Formula; System; Theory; Result
the transition state of the gas-phase ligand exchange SiF4 + SiH2I2 → SiF3I + SiH2FI; singlet path; ωB97X-D3(BJ); "r(Si–F) for the bond being formed 1.80 Å; Mayer's bond order for the nascent silicon-fluorine bond 0.63"
the second transition state in the aqueous cleavage of the Si-F bond of Si(OH)3-F by water; "1 further explicit water, in pure water, associative path; at this point: Si-F breaks and 2 H transfers"; B3LYP-D4/C-PCM; "distance between the central Si and the leaving F 2.022 Å; modulus of the imaginary frequency ωi 192 cm-1"
pre-reactive complex for gas-phase ligand exchange between GaF3 and SiCl(CH3)3 to form GaClF2 and SiF(CH3)3; spin singlet; ωB97X-D3(BJ); "Si–F distance (bond formed in the reaction) 3.38 Å; MBO(Si–F) for the bond formed during the reaction 0.00"
product complex for the gas-phase ligand-exchange reaction HfH2F2 + SiH4 → HfH3F + SiH3F; spin singlet; ωB97X-D3(BJ); "Si–F distance (bond formed in the reaction) 1.66 Å; MBO(Si–F) for the bond formed during the reaction 0.83"